Computed values

When O vacancy close to the Ge(111)/GeO2 interface (a-GeO2 side, 3.6 Å from interface 1, site with 2 Ge nearest neighbors) is calculated with HISS (remark: one site in one model; one charge is only metastable; the same calculation in HSE06 missed its lab check), the trap energy E_T − E_V for the 0/-1 transition, referenced to the Ge valence band is 1.96 eV, the trap energy E_T − E_V for the 0/-2 transition, referenced to the Ge valence band is 1.75 eV and the trap energy E_T − E_V for the -1/-2 transition, referenced to the Ge valence band is 1.54 eV.